Formula; Case; Functional; Remark; Result
α-cristobalite SiO2(101) with 4.9 single silanols per nm²; "surface O atom (bonded to H and Si, and to Sc of the adsorbate; 0.2 Å above the adsorbate-free surface's top heavy atom) beside intact adsorbed ScCp3, coverage 0.61 per nm²"; r2SCAN on r2SCAN+rVV10 geometries; partly dissociated, with a bond stretched by over 18%; "Bader charge of O (ground state) -1.50 e; Bader charge of O (with the core hole, counting its charge) -1.05 e"
monoclinic HfO2; Te_O center, charge 0, on the O site with 3 Hf at 2.04 to 2.14 Å, atom: O with 3 Hf at 2.03 to 2.38 Å, 2.8 Å from the defect; DFT (r2SCAN); -; "Bader charge of O (ground state) -1.31 e; change in the Bader charge of O (from the perfect crystal) -0.02 e"